Simulation summary

Ga2Au2Se3S (space group Pm, monoclinic) by HSE06+D3 -> Ga-site bond length averaged over the 4 nearest neighbours 2.405 angstrom